Calculated properties

Crystal & Symmetry & Method & a-axis length [Å] & Lattice constant b [Å] & c [Å] & Crystal density [g/cm3] & avg. NN distance r_NN [Å] & Conventional-cell β [degrees] \\
\hline
Ge3SiO8 & P2/m & PBEsol & 4.374 & 2.844 & 8.771 & 5.691 & 1.846 & 90.32 \\